DFT results

Crystal, Case, Functional, Remark, Impurity segregation energy with respect to the substitutional position in bulk Mo (negative = attractive) [eV]
Ni segregated at the Σ9 (221)[1-10] symmetric tilt grain boundary in bcc Mo, "segregation site: most open Mo, boundary area per solute atom = 0.89 nm²", r2SCAN meta-GGA, this method missed its lab check, -0.19